## SrMnF5 (C2/c)
r²SCAN+U results
formation energy: -3.42 eV per atom

## InCr(BF4)F2 (P1)
r²SCAN+U results
formation energy: -2.64 eV per atom